DFT results

Task: estimate the PET-OMat-S+D3(BJ) (machine-learned potential) result for ordered Mg$_{0.125}$Zn$_{0.125}$Hg$_{0.75}$Se$_{0.125}$S$_{0.125}$Te$_{0.75}$ in R3m, No. 160 (+1.5% biaxial strain in the (0001) plane, other dimensions held).
Answer: energy relative to the unstrained cell 3.908 meV/atom and mean in-plane stress, positive in tension 1.272 GPa